SevenNet-0 (machine-learned potential) predicts that Sc3CoPd2 (space group P4/mmm) has a bulk modulus K of 117 GPa.
PET-OMAD-S (machine-learned potential) gives NbCd2Ag (space group P4/mmm) a bulk modulus K of 108 GPa.
vdW-DF predicts that NbMn (space group Pm-3m) has a bulk modulus K of 204 GPa.
DFT (PBEsol) gives MgZn3STe2Se (space group Pmm2) a bulk modulus K of 54 GPa.
PET-OMAD-S (machine-learned potential) gives Li2SrGeSe2S2 (space group Fmm2) a bulk modulus K of 37 GPa.
vdW-DF-C09 predicts that NaBaBi (space group F-43m) has a bulk modulus K of 23 GPa.
MACE-MPA-0 (machine-learned potential) gives SnSbAsO6 (space group P312) a bulk modulus K of 107 GPa.
r²SCAN+D3(BJ) gives Ti3TeS5 (space group Cm) a bulk modulus K of 40 GPa.
PET-OMat-S (machine-learned potential) predicts that SrSnV2O8 (space group P-3m1) has a bulk modulus K of 69 GPa.
DFT (PBEsol) gives CsRbCa2Bi2 (space group P4mm) a bulk modulus K of 17 GPa.
PET-OMat-S (machine-learned potential) predicts that CaPt3Cu2 (space group P6/mmm) has a bulk modulus K of 134 GPa.
EAM (force field) gives AgCu7 (space group P4/mmm) a bulk modulus K of 114 GPa.
PET-OMAD-S (machine-learned potential) gives Ti5VC3 (space group P31m) (remark: doubtful: the cell is unstable against strain in DFT) a bulk modulus K of 144 GPa.
PET-OMAD-S (machine-learned potential) predicts that InAlTe3 (space group R3c) has a bulk modulus K of 51 GPa.
DFT (PBEsol) predicts that RbY2TlS4 (space group P-6m2) has a bulk modulus K of 49 GPa.
DFT (PBEsol) predicts that LaHgO6I (space group P312) has a bulk modulus K of 116 GPa.
LDA+SOC gives FrCdI3 (space group Pm-3m) a bulk modulus K of 27 GPa.
DFT (PBEsol) gives ZrTiIr (space group Imma) a bulk modulus K of 190 GPa.
DFT (PBEsol) gives Hf2CuGa (space group Fm-3m) a bulk modulus K of 138 GPa.
DFT (PBEsol) gives Mg2Hg5S7 (space group R3m) a bulk modulus K of 59 GPa.
DFT (PBEsol) predicts that Te (space group P3121) has a bulk modulus K of 36 GPa. In experiments on it, the bulk modulus is 23.02 GPa (hexagonal).
PET-OMAD-S (machine-learned potential) gives In2GaAlSb4 (space group P-4m2) a bulk modulus K of 44 GPa.
MACE-MPA-0 (machine-learned potential) gives PbZn3TeS3 (space group Pm) a bulk modulus K of 41 GPa.
PET-OMat-S (machine-learned potential) predicts that W3VC2N2 (space group R-3m) has a bulk modulus K of 310 GPa.
DFT (PBEsol) predicts that Mg4CdZnSe6 (space group P2/m) has a bulk modulus K of 68 GPa.
PET-OMat-S (machine-learned potential) predicts that Cd5SSe4 (space group I-4) has a bulk modulus K of 46 GPa.
DFT (PBEsol) predicts that CsLiSnBr2Cl4 (space group C2) has a bulk modulus K of 13 GPa.
HSE12s predicts that LuZrZnCd (space group I4/mmm) has a bulk modulus K of 81 GPa.
PET-OMat-S (machine-learned potential) predicts that LiSrP (space group P4/nmm) has a bulk modulus K of 44 GPa.
PET-OMAD-S (machine-learned potential) predicts that Mg2CuGaSe4 (space group I-42m) has a bulk modulus K of 55 GPa.
PET-OMat-S (machine-learned potential) predicts that GeMo2SiSb2 (space group P-4m2) has a bulk modulus K of 129 GPa.
MACE-MPA-0 (machine-learned potential) gives KSeO4 (space group P-1) a bulk modulus K of 17 GPa.